Simulation summary

| Crystal | System | Theory | Remark | Result |
|---|---|---|---|---|
| atomic F adsorbed on bare RuO2(110) | coverage 0.85 per nm² | RPBE | the slab's magnetism is unchecked | closest bonding distance of adsorbate F to surface Ru 1.91 Å |
| F2 adsorbed on Ru(0001) precovered with 1 ML H in fcc hollows | coverage 0.99 per nm², reacted: split into HF (with H from the surface, unbound) and F (on Ru), 1 F-F bond opened | r2SCAN+rVV10 | - | closest bonding distance of adsorbate F to surface Ru 2.27 Å; closest bonding distance of adsorbate F to surface H 0.94 Å |